Pd6SnBi2 (Cm), Al substituting for Sn, 1 in 4; MACE-MPA-0 (machine-learned potential); ΔE_sub -0.50 eV
hexagonal GeMn3 (P63/mmc), Sc_Mn center, 1 out of 18; LDA (remark: doubtful: it includes the strain energy of another functional's geometry); ΔE_sub -4.85 eV
AgMnS4Ti (Imma), Cu_Ag center, 1 out of 4; vdW-DF2 (remark: doubtful: it includes the strain energy of another functional's geometry); ΔE_sub -0.41 eV
B2 CuPd, Ag_Pd center, 1 out of 16; HSE; ΔE_sub 0.17 eV
CdNaO4V (Cmcm), P_O center (2-fold site), 1 out of 16; r²SCAN; ΔE_sub 5.31 eV
Cs2PdH2 (I4/mmm), Ba substituting for Cs, 1 in 10; GGA-PBEsol; ΔE_sub -0.56 eV
Si8Ta2TiZr (C2), vanadium dopant on a Ta site, 1 out of 6; GGA-PBEsol; ΔE_sub 0.11 eV
ordered Zr0.75Ti0.25S2, As_S center (next to 1 Ti and 2 Zr) in a sheet, 1 out of 24; HSE (remark: doubtful: it includes the strain energy of another functional's geometry); ΔE_sub 2.94 eV
AgHgRbSe2 (C2/m), Cd_Ag center, 1 out of 6; LDA (remark: doubtful: it includes the strain energy of another functional's geometry); ΔE_sub -0.21 eV
Cu2NiZnTe4 (I-42m), Se substituting for Te, 1 in 16; r2SCAN+SOC (remark: doubtful: it includes the strain energy of another functional's geometry); ΔE_sub -0.32 eV
CHf2Mg (R-3m), N_C center, 1 out of 13; PET-MAD-S 1.6 (machine-learned potential); ΔE_sub -1.62 eV
gamma′-Co3Ti, Fe_Co center, 1 out of 24; r²SCAN (remark: doubtful); ΔE_sub 0.12 eV
Ga6InP7 (P1), Ge_Ga center (site 2 of 3), 1 out of 12; SevenNet-0 (machine-learned potential); ΔE_sub 0.73 eV
Mg3Y3PtPd2 (P31m), Sn substituting for Mg, 1 in 9; SevenNet-l3i5 (machine-learned potential); ΔE_sub -0.64 eV
Cl2Hg2P (C2/m), Cu_Hg center (next to 1 Cl and 1 P), 1 out of 12; PET-OMat-S (machine-learned potential); ΔE_sub 0.46 eV
Sc3Rh4Ga (R-3m), Cd substituting for Ga, 1 in 4; r2SCAN+rVV10 (remark: doubtful: it includes the strain energy of another functional's geometry); ΔE_sub 1.04 eV